First-principles data

| compound | space group | case | method | remark | result |
|---|---|---|---|---|---|
| 4H-SiC | - | Zn_Si center, 4H polytype, Si(h) site, q = -2, no phonon-carrier scattering, defect concentration 1×10²⁰ cm⁻³, directionally averaged | HSE06 (partly with r2SCAN force constants) + T-matrix and Boltzmann transport | the same calculation in r2SCAN missed its lab check on dopants that give free carriers; the defect's scattering is probably a little low; from a small supercell, whose images affect the defect strongly | κL (300 K, defect IFC perturbation only) 332 W/(m K) |
| indium gallium zinc oxide | R3m | indium-site erbium, ordered model, neutral, 1e20 defects/cm³ | HSE06 (partly with r2SCAN force constants) + T-matrix and Boltzmann transport | the same calculation in r2SCAN missed its lab check; the real, disordered material conducts heat much less well | lattice thermal conductivity perpendicular to the c axis at 300 K 25.0 W/(m K); κL ∥ c at 300 K 17.7 W/(m K) |
| zinc-blende GaAs | F-43m | P on Ga's site, neutral | PBEsol (partly with r2SCAN force constants) + T-matrix and Boltzmann transport | the same calculation in r2SCAN missed its lab check; from a small supercell, whose images affect the defect strongly; the force constants are rough | κph (T = 300 K, n_def = 1 × 10¹⁷ cm⁻³) 35.7 W/(m K); lattice thermal conductivity at 300 K for a defect concentration of 1 × 10¹⁸ cm⁻³ 34.1 W/(m K); kL (300 K, defect conc. 1e19 cm⁻³) 27.0 W/(m K); lattice thermal conductivity (LTC) with 1 × 10^20 defects/cm^3 at T = 300 K 15.2 W/(m K); κ_lat(300 K) at a defect concentration of 1×10²¹ cm⁻³ 5.34 W/(m K) |
| C | Fd-3m | Zn on C's site, charge +1, 3 unpaired electrons, no free-carrier scattering, 1e20 defects/cm³ | r2SCAN + T-matrix and Boltzmann transport | this method missed its lab check on dopants that give free carriers; leaves out scattering by the defect's spin or reorientation | lattice thermal conductivity at 300 K with defect scattering from the mass difference only 630 W/(m K); κL (300 K, defect IFC perturbation only) 848 W/(m K) |
| c-BN | - | H_N center, defect charge -2, off-center H resembling an interstitial next to a vacancy, scattering by free carriers excluded, 1e20 defects per cm³ | PBEsol (partly with r2SCAN force constants) + T-matrix and Boltzmann transport | the same calculation in r2SCAN missed its lab check on dopants that give free carriers; the defect's scattering is probably a little low; from a small supercell, whose images affect the defect strongly; rough, as a distortion around the defect is nearly unstable | lattice contribution to thermal conductivity at 300 K including boundary scattering with Lb = 20 nm 54.0 W/(m K); lattice contribution to thermal conductivity at 300 K including boundary scattering with Lb = 100 nm 122 W/(m K); lattice contribution to thermal conductivity at 300 K including boundary scattering with Lb = 1000 nm 214 W/(m K) |
| InN | - | Al_In center, isotropic average, with 1e20 neutral defects per cm³ | PBEsol (partly with r2SCAN force constants) + T-matrix and Boltzmann transport | the same calculation in r2SCAN missed its lab check; the host's gap nearly or wholly closes in this functional | lattice thermal conductivity at 300 K with defect scattering from the mass difference only 68.8 W/(m K); κL (300 K, defect IFC perturbation only) 82.1 W/(m K) |
| zinc-blende AlP | - | O_P center, q = +1, O relaxed off-site, no electron–phonon scattering, defect density 1e20 cm⁻³ | r2SCAN + T-matrix and Boltzmann transport | this method missed its lab check on dopants that give free carriers | lattice thermal conductivity at 300 K with defect scattering from the mass difference only 94.6 W/(m K) |
| ZnO | - | S_O center, defect conc. 1E20/cm³, charge 0 | HSE06 (partly with r2SCAN force constants) + T-matrix and Boltzmann transport | the same calculation in r2SCAN missed its lab check | lattice thermal conductivity perpendicular to the c axis at 300 K 43.7 W/(m K); κL ∥ c at 300 K 45.3 W/(m K) |
| AlSb | - | Si_Al center, q = +1, n_def = 1 × 10²⁰ cm⁻³, no scattering by free carriers | HSE06 (partly with r2SCAN force constants) + T-matrix and Boltzmann transport | the same calculation in r2SCAN missed its lab check on dopants that give free carriers; the defect's scattering is probably a little low | κL (300 K, defect IFC perturbation only) 51.0 W/(m K) |
| InP | - | Gd_In center, defect conc. 1E20/cm³, charge 0 | PBEsol (partly with r2SCAN force constants) + T-matrix and Boltzmann transport | the same calculation in r2SCAN missed its lab check | lattice contribution to thermal conductivity at 300 K including boundary scattering with Lb = 20 nm 3.52 W/(m K); lattice contribution to thermal conductivity at 300 K including boundary scattering with Lb = 100 nm 7.08 W/(m K); lattice contribution to thermal conductivity at 300 K including boundary scattering with Lb = 1000 nm 12.2 W/(m K) |
| InAs | - | P_In center, q = +2, n_def = 1 × 10²⁰ cm⁻³, no scattering by free carriers | r2SCAN + T-matrix and Boltzmann transport | this method missed its lab check on dopants that give free carriers; the defect's scattering is probably a little low; the host's gap nearly or wholly closes in this functional | lattice contribution to thermal conductivity at 300 K including boundary scattering with Lb = 20 nm 2.65 W/(m K); lattice contribution to thermal conductivity at 300 K including boundary scattering with Lb = 100 nm 5.30 W/(m K); lattice contribution to thermal conductivity at 300 K including boundary scattering with Lb = 1000 nm 10.5 W/(m K) |
| Ge | - | Mo_Ge center, charge state 0, 2 unpaired spins | PBEsol (partly with r2SCAN force constants) + T-matrix and Boltzmann transport | the same calculation in r2SCAN missed its lab check; leaves out scattering by the defect's spin or reorientation; from a small supercell, whose images affect the defect strongly; the host's gap nearly or wholly closes in this functional | κph (T = 300 K, n_def = 1 × 10¹⁷ cm⁻³) 49.8 W/(m K); lattice thermal conductivity at 300 K for a defect concentration of 1 × 10¹⁸ cm⁻³ 49.2 W/(m K); kL (300 K, defect conc. 1e19 cm⁻³) 44.9 W/(m K); lattice thermal conductivity (LTC) with 1 × 10^20 defects/cm^3 at T = 300 K 31.2 W/(m K); κ_lat(300 K) at a defect concentration of 1×10²¹ cm⁻³ 14.2 W/(m K) |
| alpha-Ga2O3 | R-3c | Ge on Ga's site, charge +1, no free-carrier scattering, 1e20 defects/cm³ | HSE06 (partly with r2SCAN force constants) + T-matrix and Boltzmann transport | the same calculation in r2SCAN missed its lab check on dopants that give free carriers; the defect's scattering is probably a little low | lattice thermal conductivity perpendicular to the c axis at 300 K 14.0 W/(m K); κL ∥ c at 300 K 15.4 W/(m K) |
| α-Al2O3 | R-3c, no. 167 | H_O center, q = +1, without phonon-carrier scattering, orientational average | HSE06 (partly with r2SCAN force constants) + T-matrix and Boltzmann transport | the same calculation in r2SCAN missed its lab check on dopants that give free carriers; the defect's scattering is probably a little low | κph (T = 300 K, n_def = 1 × 10¹⁷ cm⁻³) 37.3 W/(m K); lattice thermal conductivity at 300 K for a defect concentration of 1 × 10¹⁸ cm⁻³ 37.3 W/(m K); kL (300 K, defect conc. 1e19 cm⁻³) 37.0 W/(m K); lattice thermal conductivity (LTC) with 1 × 10^20 defects/cm^3 at T = 300 K 34.2 W/(m K); κ_lat(300 K) at a defect concentration of 1×10²¹ cm⁻³ 23.2 W/(m K) |
| GaP | - | Si_Ga center, q = +1, n_def = 1 × 10²⁰ cm⁻³, no scattering by free carriers | r2SCAN + T-matrix and Boltzmann transport | this method missed its lab check on dopants that give free carriers; the defect's scattering is probably a little low | lattice contribution to thermal conductivity at 300 K including boundary scattering with Lb = 20 nm 6.92 W/(m K); lattice contribution to thermal conductivity at 300 K including boundary scattering with Lb = 100 nm 17.1 W/(m K); lattice contribution to thermal conductivity at 300 K including boundary scattering with Lb = 1000 nm 41.4 W/(m K) |
| wurtzite GaN | P63mc | F on N's site, charge +2, no free-carrier scattering, 1e20 defects/cm³, averaged over directions | HSE06 (partly with r2SCAN force constants) + T-matrix and Boltzmann transport | the same calculation in r2SCAN missed its lab check on dopants that give free carriers; the defect's scattering is probably a little low | κL (300 K, defect IFC perturbation only) 119 W/(m K) |
| AlAs | - | H_i center, q = +1, n_def = 1 × 10²⁰ cm⁻³, no scattering by free carriers | r2SCAN + T-matrix and Boltzmann transport | this method missed its lab check on dopants that give free carriers; the defect's scattering is probably a little low; rough, as an atom is too loosely held to be harmonic | lattice contribution to thermal conductivity at 300 K including boundary scattering with Lb = 20 nm 7.23 W/(m K); lattice contribution to thermal conductivity at 300 K including boundary scattering with Lb = 100 nm 15.2 W/(m K); lattice contribution to thermal conductivity at 300 K including boundary scattering with Lb = 1000 nm 25.0 W/(m K) |
| zinc-blende GeSi | - | B_Si center, ordered model, q = -1, n_def = 1×10²⁰ cm⁻³, without phonon-carrier scattering | PBEsol (partly with r2SCAN force constants) + T-matrix and Boltzmann transport | the same calculation in r2SCAN missed its lab check on dopants that give free carriers; the real, disordered material conducts heat much less well | lattice thermal conductivity at 300 K with defect scattering from the mass difference only 103 W/(m K); κL (300 K, defect IFC perturbation only) 89.6 W/(m K) |
| bixbyite In2O3 | Ia-3 | Sn on In's site, S6-symmetric In site, charge +1, no free-carrier scattering, 1e20 defects/cm³ | r2SCAN + T-matrix and Boltzmann transport | this method missed its lab check on dopants that give free carriers; the defect's scattering is probably a little low | κL (300 K, defect IFC perturbation only) 13.2 W/(m K) |
| Si | - | Pb_Si center, zero net charge | r2SCAN + T-matrix and Boltzmann transport | this method missed its lab check; rough, as it's largely extrapolated to long waves | κ_lat(300 K) at a defect concentration of 1×10²¹ cm⁻³ 16.3 W/(m K) |
| AlN | - | As_N center, charge state +2, 2 unpaired electrons, free-carrier scattering neglected, defect concentration 1 × 10²⁰ cm⁻³, directionally averaged | r2SCAN + T-matrix and Boltzmann transport | this method missed its lab check on dopants that give free carriers; leaves out scattering by the defect's spin or reorientation; rough, as its electronic state depends on the k-points | lattice thermal conductivity at 300 K with defect scattering from the mass difference only 166 W/(m K) |
| MgO | - | Sc_Mg center, q = +1, without phonon-carrier scattering | HSE06 (partly with r2SCAN force constants) + T-matrix and Boltzmann transport | the same calculation in r2SCAN missed its lab check on dopants that give free carriers; the defect's scattering is probably a little low | κph (T = 300 K, n_def = 1 × 10¹⁷ cm⁻³) 54.9 W/(m K); lattice thermal conductivity at 300 K for a defect concentration of 1 × 10¹⁸ cm⁻³ 54.8 W/(m K); kL (300 K, defect conc. 1e19 cm⁻³) 54.2 W/(m K); lattice thermal conductivity (LTC) with 1 × 10^20 defects/cm^3 at T = 300 K 49.4 W/(m K); κ_lat(300 K) at a defect concentration of 1×10²¹ cm⁻³ 33.7 W/(m K) |